Calculated properties

NaCl-type SrO, Ce on the Sr site (Ce_Sr), 1 out of 16
functional: HSE06
remark: doubtful: the moment doesn't fit the electron count, so bands are partly filled on this k-mesh
computed maximum gap around the Fermi energy: 2.361 eV
computed energy of the lowest unoccupied state relative to the highest occupied state: 0.000 eV
total spin magnetic moment of the cell: 1 Bohr magnetons
largest local magnetic moment (spin contribution): 0.972 Bohr magnetons
measured: undoped SrO (Fm-3m): band gap 5.77 eV

Pb3SeTe2 (C2/c)
functional: r2SCAN+rVV10
remark: doubtful: it includes the strain energy of another functional's geometry
enthalpy of formation: -0.55 eV/atom

(10-10) Mo2C surface (P-31m, no. 162), 4.5 Å thick
functional: PBEsol
workfunction: 4.29 eV
measured: Mo2C (phase not stated): work function 4.74 eV

PtCu (I4_1/amd, no. 141)
functional: r2SCAN+SOC
computed band gap E_g: 0.00 eV